crystal & case & functional & result \\
\hline
zinc- and hafnium-codoped wurtzite AlN, with 16.7% and 16.7% of cation sites occupied, respectively & (0001) growth plane, +3% biaxial strain, disorder represented by a single quasi-random Al$_{32}$Zn$_{8}$Hf$_{8}$N$_{48}$ supercell & r2SCAN+rVV10 & average AIM (Bader) charge of Al 2.49 e; average AIM (Bader) charge of Zn 1.09 e; average AIM (Bader) charge of Hf 2.35 e; average AIM (Bader) charge of N -2.24 e \\
layered hexagonal (held flat) AlN with Mg on 12.5% of the cation sites and Sn on 12.5% of the cation sites & stress-free, one quasi-random Al36Mg6Sn6N48 cell & r2SCAN+rVV10 & average AIM (Bader) charge of Al 2.52 e; average AIM (Bader) charge of Sn 2.16 e; average AIM (Bader) charge of Mg 1.71 e; average AIM (Bader) charge of N -2.37 e \\
AlN:Mg,Ta (16.7 and 8.33 cat%, respectively), layered hexagonal structure with the layers fixed flat & in-plane lattice fixed to that of wurtzite (0001) at 0% biaxial strain, one Al$_{36}$Mg$_{8}$Ta$_{4}$N$_{48}$ special quasirandom structure & r2SCAN+rVV10 & average AIM (Bader) charge of Al 2.52 e; average AIM (Bader) charge of Mg 1.70 e; average AIM (Bader) charge of Ta 2.53 e; average AIM (Bader) charge of N -2.39 e \\
wurtzite AlN alloyed with Lu at 4.17% of the cation sites & zero stress, one Al$_{46}$Lu$_{2}$N$_{48}$ special quasirandom structure (SQS) & r2SCAN+rVV10 & average AIM (Bader) charge of Al 2.50 e; average AIM (Bader) charge of Lu 1.93 e; average AIM (Bader) charge of N -2.47 e \\
zinc blende AlN co-doped with 8.33% Ca and 8.33% Ti on the cation sites & zero stress, one Al$_{40}$Ca$_{4}$Ti$_{4}$N$_{48}$ special quasirandom structure (SQS) & r2SCAN+rVV10 & average AIM (Bader) charge of Al 2.49 e; average AIM (Bader) charge of Ti 2.02 e; average AIM (Bader) charge of Ca 1.42 e; average AIM (Bader) charge of N -2.36 e \\
Ga-doped layered hexagonal Al$_{0.75}$Sc$_{0.25}$N (8.33% of cation sites, layers held flat) & zero stress, one Al$_{32}$Sc$_{12}$Ga$_{4}$N$_{48}$ special quasirandom structure (SQS) & r2SCAN+rVV10 & average AIM (Bader) charge of Al 2.51 e; average AIM (Bader) charge of Ga 1.70 e; average AIM (Bader) charge of Sc 1.88 e; average AIM (Bader) charge of N -2.29 e \\
sphalerite-type AlN with 18.8% Zn occupancy of the cation sites and a compensating vacancy fraction of 6.25% on the N sites & zero stress, one Al$_{39}$Zn$_{9}$N$_{45}$ special quasirandom structure (SQS) & r2SCAN+rVV10 & average AIM (Bader) charge of Al 2.48 e; average AIM (Bader) charge of Zn 1.00 e; average AIM (Bader) charge of N -2.35 e \\
zinc- and titanium-codoped wurtzite Al$_{0.67}$Sc$_{0.33}$N, with 2.08% and 2.08% of cation sites occupied, respectively & zero stress, one Al$_{30}$Sc$_{16}$TiZnN$_{48}$ special quasirandom structure (SQS) & r2SCAN+rVV10 & average AIM (Bader) charge of Al 2.49 e; average AIM (Bader) charge of Sc 1.88 e; average AIM (Bader) charge of Zn 1.07 e; average AIM (Bader) charge of Ti 2.05 e; average AIM (Bader) charge of N -2.25 e \\